When the Mn_Ga–Li_Ga center in gallium mononitride (GaN) (charge -2, spin 2, about Cs symmetry, nucleus: N with 1 Mn at 1.85 Å, 2 Ga at 1.89 Å and 1 Li at 2.16 Å, 1.85 Å from the atom with the most spin) is calculated with HSE06 hybrid DFT, the ¹⁴N Fermi contact hyperfine constant is -0.12 MHz, the dipolar hyperfine coupling T of ¹⁴N (A∥ = A_iso + 2T) is -2.96 MHz, the e²Qq/h (¹⁴N) is -1.61 MHz, the EFG asymmetry parameter η is 0.54, the spin-up minus spin-down electron count in the atom's Voronoi cell is -0.123 electrons and the s-projected spin magnetization within the atom's PAW sphere is -0.003 electrons.